Calculated properties

Formula & Space group & Case & Functional & Remark & Work function [eV] \\
\hline
Ga4 Mo1 Rh5 & P4/mmm & (110) facet, 8.1 Å thick & r²SCAN & - & 4.69 \\
Al2 La1 Y1 & P4/mmm & (110) facet, 5.2 Å thick & vdW-DF3-opt1 & - & 3.12 \\
UPt3 & P63/mmc & (0001) surface, 7.4 Å film & HSE06 & doubtful & 4.49 \\
Ba1 Ge2 Ru2 & Fddd & (100) facet, 9.5 Å thick & HSE06 & - & 3.84 \\